Task: estimate the MVS result for triclinic WMo$_2$ (No. 2) (biaxially strained by +3% in the (010) plane).
Answer: calculated band gap 0.00 eV

Task: estimate the r2SCAN meta-GGA result for tetragonal InB$_3$As$_4$ (No. 115).
Answer: calculated smallest direct gap 0.307 eV

Task: estimate the HSE06 hybrid DFT result for CuReO4 (I-4).
Answer: volume 26.1 Å³ per atom

Task: estimate the optB86b-vdW result for monoclinic TlGaSSe (No. 12) (uniaxial strain ∥ [100]: +3%).
Answer: calculated smallest direct gap 0.691 eV

Task: estimate the DFT (PBEsol) result for NaCd2AlSe3S (Cm).
Answer: calculated smallest direct gap 1.459 eV

Task: estimate the r²SCAN+rVV10 result for tetragonal Sc$_4$CNO$_2$ (No. 139) (remark: doubtful: it includes the strain energy of another functional's geometry).
Answer: energy of formation -2.55 eV per atom

Task: estimate the r²SCAN+SOC result for Y2ZnIn (Fm-3m).
Answer: volume 24.7 Å³ per atom

Task: estimate the DFT-LDA result for rhombohedral Sc$_2$HfN$_2$ (No. 166).
Answer: density of states within about 0.2 eV of the Fermi level 0.445 states/eV per atom

Task: estimate the DFT (PBEsol) result for rhombohedral SrMgS$_2$O$_8$ (No. 148).
Answer: calculated smallest direct gap 6.163 eV

Task: estimate the r2SCAN meta-GGA result for Sr3La4O9 (R3).
Answer: energy of formation -3.31 eV per atom

Task: estimate the r²SCAN+rVV10 result for CaLa2SnN (P4/mmm).
Answer: calculated band gap 0.00 eV

Q: What does DFT (PBEsol) give for infinite-layer LaNiO$_2$ (biaxially strained by -0.8% in the (001) plane)?
A: The lowest optical phonon at the zone centre (negative if imaginary) is 106.6 cm⁻¹.

Task: estimate the DFT-LDA result for graphite (C) (P63/mmc) (+3.6% shear strain between [11-20] and [0001]).
Answer: calculated band gap 0.00 eV
Experiment gives unstrained C (graphite, P63/mmc) a band gap of 0.0 eV (0 K).

Q: What does r2SCAN meta-GGA give for tetragonal YCoNiB$_2$ (No. 119)?
A: The resistivity from phonons at 300 K (in the basal plane) is 19.92 μΩ cm, the resistivity from phonons at 300 K (along c) is 13.82 μΩ cm, the electron-phonon coupling constant λ is 0.329 and the electrons' mean free path at 300 K is 8.362 nm.

Task: estimate the HSE06 hybrid DFT result for trigonal Ga$_5$AlAs$_2$Sb$_4$ (No. 156).
Answer: calculated band gap 0.23 eV

Task: estimate the r²SCAN+D3(BJ) result for cubic KRbAgRhF$_6$ (No. 216).
Answer: mean electron mass 1.01 electron masses